Simulation summary

With DFT (PBE), we obtain for TiWRu₃Ni₃ in Pmm2 (biaxial ε∥ = +1.5%, (100) plane) a largest Ti–ligand distance in the first coordination shell of 2.752 Å and an out-of-plane strain ε⊥ for the (100) orientation of -1.882 %.